Simulation summary

[DFT-PBE] strontium zirconium ruthenium oxide Sr2ZrRuO6 in P4/mmm, No. 123: density = 5.721 g/cm³, mean distance to the nearest neighbour = 2.180 Å, lattice constant a = 5.744 Å, lattice constant c = 4.077 Å, mean distance from the Zr site to its 6 nearest neighbours = 2.062 Å
[DFT-PBE] WSiO4 in F-43m, No. 216: density = 3.377 g/cm³, mean distance to the nearest neighbour = 1.674 Å, lattice constant a = 8.157 Å, mean distance from the W site to its 4 nearest neighbours = 1.904 Å
[DFT-PBEsol] iron antimonide FeSb2 in I4/mcm, No. 140 (remark: not the ground state): density = 8.727 g/cm³, mean distance to the nearest neighbour = 2.767 Å, lattice constant a = 6.393 Å, lattice constant c = 5.575 Å, shortest distance from Fe to another atom = 2.767 Å [observed: FeSb2 (marcasite, Pnnm): density 8.27 g/cm³ (from X-ray cell)]
[DFT-r2SCAN] SiGe5Sb8 in Pm, No. 6: density = 4.815 g/cm³, mean distance to the nearest neighbour = 2.679 Å, lattice constant a = 11.04 Å, lattice constant b = 4.405 Å, lattice constant c = 11.13 Å, β of the conventional cell = 119.6 °
[DFT-PBE] AuYTe2 in R3m: density = 6.038 g/cm³, mean distance to the nearest neighbour = 2.852 Å, lattice constant a = 4.605 Å, mean distance from the Y site to its 4 nearest neighbours = 2.979 Å
[DFT-PBE] PbSiC2 in P3m1, No. 156: density = 7.457 g/cm³, mean distance to the nearest neighbour = 2.025 Å, lattice constant a = 3.422 Å, lattice constant c = 17.08 Å, mean distance from the Pb site to its 4 nearest neighbours = 2.215 Å
[DFT-PBE] Sr2Zn5Cd5 intermetallic in P-6m2, No. 187: density = 6.477 g/cm³, mean distance to the nearest neighbour = 2.868 Å, lattice constant a = 5.908 Å, lattice constant c = 9.025 Å, mean distance from the Zn site to its first shell of neighbours = 2.820 Å
[DFT-PBE] bismuth titanium oxide BiTiO3 in R3m, No. 160: density = 7.821 g/cm³, mean distance to the nearest neighbour = 2.050 Å, lattice constant a = 5.649 Å, lattice constant c = 7.027 Å, mean distance from the Ti site to its 6 nearest neighbours = 2.013 Å
[DFT-PBEsol] gallium aluminum oxide GaAlO3 in R32, No. 155: density = 5.246 g/cm³, mean distance to the nearest neighbour = 1.898 Å, lattice constant a = 4.896 Å, lattice constant c = 13.24 Å, mean distance from the Ga site to its 6 nearest neighbours = 1.999 Å
[DFT-PBE] scandium aluminum nitride ScAl3N4 in Pm-3m, No. 221: density = 4.024 g/cm³, mean distance to the nearest neighbour = 2.109 Å, lattice constant a = 4.218 Å, mean distance from the Al site to its 6 nearest neighbours = 2.109 Å
[DFT-PBEsol] CsKSiF6 in F-43m, -0.75% uniaxial strain along [110]: density = 3.348 g/cm³, mean distance to the nearest neighbour = 2.004 Å, shortest distance from F to its first shell of neighbours = 1.711 Å, longest distance from F to its first shell of neighbours = 1.712 Å, mean transverse strain = 0.271 %
[DFT-PBEsol] titanium tin oxide Ti3SnO8 in R-3, No. 148: density = 5.457 g/cm³, mean distance to the nearest neighbour = 1.978 Å, lattice constant a = 6.990 Å, lattice constant c = 8.420 Å, mean distance from the Ti site to its 6 nearest neighbours = 1.983 Å
[DFT-PBE] K3BiSbCl9 in P3m1, No. 156: density = 2.650 g/cm³, mean distance to the nearest neighbour = 2.789 Å, lattice constant a = 7.668 Å, lattice constant c = 9.438 Å, mean distance from the K site to its 12 nearest neighbours = 3.841 Å
[DFT-PBEsol] indium scandium aluminum oxide In2ScAlO6 in R-3, No. 148: density = 5.888 g/cm³, mean distance to the nearest neighbour = 1.976 Å, lattice constant a = 5.363 Å, lattice constant c = 13.50 Å, mean distance from the In site to its 3 nearest neighbours = 2.096 Å
[DFT (LDA)] Hf4ZrTiSi2O16 in P-4m2, No. 115: density = 7.070 g/cm³, mean distance to the nearest neighbour = 1.798 Å, lattice constant a = 6.617 Å, lattice constant c = 6.249 Å, mean distance from the Zr site to its 4 nearest neighbours = 1.914 Å
[DFT-PBEsol] Sn2GeSiTe8 in P-42m, No. 111: density = 6.033 g/cm³, mean distance to the nearest neighbour = 2.684 Å, lattice constant a = 6.734 Å, lattice constant c = 8.250 Å, mean distance from the Te site to its first shell of neighbours = 2.957 Å
[DFT-r2SCAN] CoPdPAs in Pmm2, No. 25: density = 7.764 g/cm³, mean distance to the nearest neighbour = 2.350 Å, lattice constant a = 3.448 Å, lattice constant b = 5.507 Å, lattice constant c = 6.111 Å, mean distance from the Pd site to its 8 nearest neighbours = 2.591 Å
[DFT-PBE] Fe3Sb in Pm-3m: density = 8.355 g/cm³, mean distance to the nearest neighbour = 2.729 Å, lattice constant a = 3.860 Å, mean distance from the Sb site to its 12 nearest neighbours = 2.729 Å
[DFT-PBEsol] hafnium zirconium selenide HfZr2Se6 in Immm, No. 71: density = 6.838 g/cm³, mean distance to the nearest neighbour = 2.741 Å, lattice constant a = 4.915 Å, lattice constant b = 6.613 Å, lattice constant c = 12.47 Å, mean distance from the Se site to its 4 nearest neighbours = 2.816 Å
[DFT-PBE] rocksalt PbTe in Fm-3m, No. 225, -1.5% biaxial strain in the (110) plane: density = 8.027 g/cm³, mean distance to the nearest neighbour = 3.232 Å, shortest distance from Te to its first shell of neighbours = 3.232 Å, longest distance from Te to its first shell of neighbours = 3.274 Å, strain normal to the (110) plane = 1.027 % [observed: unstrained PbTe (altaite, Fm-3m): density 8.2 g/cm³]
[DFT-PBE] cubic perovskite BaTiO3, -2.4% uniaxial strain along [110]: density = 6.006 g/cm³, mean distance to the nearest neighbour = 2.158 Å, shortest distance from O to its first shell of neighbours = 1.993 Å, longest distance from O to its first shell of neighbours = 2.030 Å, mean transverse strain = 0.578 % [observed: unstrained BaTiO3 (cubic, Pm-3m): density 6.017 g/cm³ (above 393 K)]
[DFT-PBE] yttrium scandium gallium nitride YSc6GaN8 in Pmm2, No. 25: density = 4.766 g/cm³, mean distance to the nearest neighbour = 2.240 Å, lattice constant a = 3.210 Å, lattice constant b = 4.579 Å, lattice constant c = 12.81 Å, mean distance from the Ga site to its 6 nearest neighbours = 2.239 Å
[DFT-PBE] NaP2BiSe6 in P21, No. 4: density = 4.753 g/cm³, mean distance to the nearest neighbour = 2.360 Å, lattice constant a = 7.044 Å, lattice constant b = 7.599 Å, lattice constant c = 10.03 Å, β of the conventional cell = 92.58 °
[DFT-PBE] barium calcium tin oxide BaCaSn2O6 in P4/mmm, No. 123: density = 6.036 g/cm³, mean distance to the nearest neighbour = 2.219 Å, lattice constant a = 4.128 Å, lattice constant c = 8.247 Å, mean distance from the Sn site to its 6 nearest neighbours = 2.064 Å
[DFT-PBE] AgCuSnBi intermetallic in P3m1, No. 156: density = 8.975 g/cm³, mean distance to the nearest neighbour = 2.741 Å, lattice constant a = 4.402 Å, lattice constant c = 5.503 Å, mean distance from the Ag site to its 8 nearest neighbours = 2.926 Å
[DFT-PBEsol] Zr2MoCN2 in P3m1, No. 156: density = 7.765 g/cm³, mean distance to the nearest neighbour = 2.209 Å, lattice constant a = 3.193 Å, lattice constant c = 7.712 Å, mean distance from the Zr site to its 6 nearest neighbours = 2.265 Å
[DFT-PBEsol] KLaHf2O6 in Amm2: density = 7.576 g/cm³, mean distance to the nearest neighbour = 2.183 Å, lattice constant a = 8.260 Å, lattice constant b = 5.771 Å, lattice constant c = 5.803 Å, mean distance from the Hf site to its 6 nearest neighbours = 2.067 Å
[DFT-PBE] Sn3C2Ge in P3m1, No. 156: density = 6.138 g/cm³, mean distance to the nearest neighbour = 2.289 Å, lattice constant a = 3.802 Å, lattice constant c = 9.784 Å, mean distance from the Sn site to its first shell of neighbours = 2.275 Å
[PBE+D3(BJ)] AgP2TaSe6 in C2, No. 5: density = 5.906 g/cm³, mean distance to the nearest neighbour = 2.349 Å, lattice constant a = 6.220 Å, lattice constant b = 11.88 Å, lattice constant c = 6.531 Å, β of the conventional cell = 106.1 °
[DFT-r2SCAN] CaBaHf2O6 in Amm2: density = 7.531 g/cm³, mean distance to the nearest neighbour = 2.152 Å, lattice constant a = 4.109 Å, lattice constant b = 8.139 Å, lattice constant c = 8.312 Å, mean distance from the Ba site to its 6 nearest neighbours = 2.795 Å
[DFT-r2SCAN] TaVC in P-3m1: density = 10.88 g/cm³, mean distance to the nearest neighbour = 2.113 Å, lattice constant a = 3.022 Å, lattice constant c = 9.416 Å, mean distance from the V site to its 3 nearest neighbours = 2.059 Å
[DFT-PBEsol] Au2Ag3Pd3 intermetallic in P4mm, No. 99: density = 13.60 g/cm³, mean distance to the nearest neighbour = 2.792 Å, lattice constant a = 3.976 Å, lattice constant c = 8.011 Å, mean distance from the Pd site to its 12 nearest neighbours = 2.801 Å